{"compound": "YNi2Si2", "space_group": "I4/mmm", "method": "r2SCAN", "distance between the nearest nickel and silicon atoms [angstrom]": 2.29, "distance between the nearest yttrium and silicon atoms [angstrom]": 3.05}
{"compound": "OsGdSr2O6", "space_group": "P2_1/c, no. 14", "method": "r2SCAN", "distance between the nearest osmium and oxygen atoms [angstrom]": 1.97, "distance between the nearest gadolinium and oxygen atoms [angstrom]": 2.26, "distance between the nearest strontium and oxygen atoms [angstrom]": 2.53}
{"compound": "SnInV4C2", "space_group": "P-6m2, no. 187", "method": "r2SCAN", "atomic volume [A^3/atom]": 13.3}
{"compound": "Sn2Cu2HfSc", "space_group": "P3m1, no. 156", "method": "r2SCAN", "real part ε_1 of the complex permittivity for 633 nm light": 5.2, "imaginary part of the dielectric function at 633 nm": 24}
{"compound": "AgRh2Ca8", "space_group": "Cm, no. 8", "method": "r2SCAN", "C11 [GPa]": 56.6, "C12 [GPa]": 16.5, "C13 [GPa]": 16.0, "C22 [GPa]": 57.3, "C23 [GPa]": 18.7, "C33 [GPa]": 36.6}
{"compound": "NbNaKOF5", "space_group": "Pna2_1, no. 33", "method": "r2SCAN shifted to the HSE06 gap", "n(0)": 1.51, "electronic contribution to the dielectric constant": 2.28, "n(589 nm)": 1.53, "double refraction at long wavelengths": 0.090, "refractive-index anisotropy at 589 nm": 0.097, "Abbe coefficient": 54}
{"compound": "Ga4Pt2La3", "space_group": "C2/m, no. 12", "method": "r2SCAN", "R(450 nm) [%]": 48, "R(550 nm) [%]": 51, "R(633 nm) [%]": 57, "R(650 nm) [%]": 58}
{"compound": "CaLaSi3", "space_group": "Cmcm", "method": "r2SCAN", "colour parameter L*": 70, "a* (CIELAB colour)": 5, "CIE b*": 1, "CIELAB chroma C*": 5}
{"compound": "ScRbS2", "space_group": "R-3m, no. 166", "method": "r2SCAN", "C11 [GPa]": 98.7, "C12 [GPa]": 28.3, "C13 [GPa]": 28.1, "C33 [GPa]": 104, "C44 [GPa]": 32.1, "C14 [GPa]": 10.8}
{"compound": "BiSn2In", "space_group": "P4/mmm, no. 123", "system": "Mössbauer signal from 119Sn nuclei", "method": "r2SCAN+rVV10", "Sn isomer shift relative to CaSnO3 or SnO2 [mm/s]": 2.92, "Sn quadrupole splitting [mm/s]": -0.12, "electric field gradient V_zz at Sn [×10²¹ V/m²]": 1.47, "Sn-site field-gradient asymmetry parameter": 0.00}
{"compound": "ZrTiNi4", "space_group": "F-43m", "method": "r2SCAN", "N(E_F) [per eV per atom]": 1.04}
{"compound": "Rh3Te2", "space_group": "Cmcm, no. 63", "method": "r2SCAN", "shear modulus [GPa]": 56.1, "Young's modulus E [GPa]": 151, "Poisson ratio (ν)": 0.34, "density ρ [g/cc]": 10.4, "bulk modulus of elasticity [GPa]": 160, "universal elastic anisotropy index": 0.16}
{"compound": "DyTlS2", "space_group": "R-3m, no. 166", "method": "r2SCAN+rVV10", "electric field gradient V_zz at Tl [×10²¹ V/m²]": -7.65, "Tl-site field-gradient asymmetry parameter": 0.00, "electric field gradient V_zz at S [×10²¹ V/m²]": 1.13, "S-site field-gradient asymmetry parameter": 0.00, "magnitude of C_Q(S) [MHz]": 1.89, "maximum sulfur nuclear quadrupole resonance (NQR) frequency [MHz]": 0.947}
{"compound": "AlFeMnNb", "space_group": "F-43m, no. 216", "method": "r2SCAN", "relative change in magnetic moment per unit volumetric strain, (dM/M)/(dV/V)": 1.00, "bulk modulus of elasticity [GPa]": 139}
{"compound": "GaPd6As", "space_group": "P4/mmm, no. 123", "method": "r2SCAN", "ρ × λ (worst axis) [×10⁻¹⁶ Ω m²]": 39.1}
{"compound": "NaKCs4Sb2", "space_group": "P-6m2, no. 187", "system": "Mössbauer signal from 121Sb nuclei", "method": "r2SCAN+rVV10", "site-averaged isomer shift δ_IS (rel. to InSb) [mm/s]": 0.84}